## beta-gallium oxide, vacant oxygen site adjacent to lithium incorporated on the gallium sublattice, charge +2, spin 1, on the Ga site with 4 O at a mean 1.84 Å and the O site with 3 Ga at a mean 1.91 Å, about Cs symmetry, nucleus: Ga with 4 O at 1.83 to 1.89 Å, 1.89 Å from the atom with the most spin, mean of 2 alike
DD-PBE0 on HSE06 geometries results
remark: the isotropic part lacks core polarization
⁶⁹Ga isotropic hyperfine coupling: -36.3 MHz
dipolar hyperfine coupling T(⁶⁹Ga) (A∥ = A_iso + 2T): 0.61 MHz

## gallium nitride (GaN), nitrogen self-interstitial adjacent to scandium incorporated on the gallium sublattice, charge 0, spin 1/2, about C1 symmetry, nucleus: Ga with 4 N at 1.84 to 1.93 Å, 1.84 Å from the atom with the most spin
hybrid DFT (HSE06) results
remark: the isotropic part lacks core polarization
⁶⁹Ga isotropic hyperfine coupling: -69.2 MHz
dipolar hyperfine coupling T(⁶⁹Ga) (A∥ = A_iso + 2T): 1.64 MHz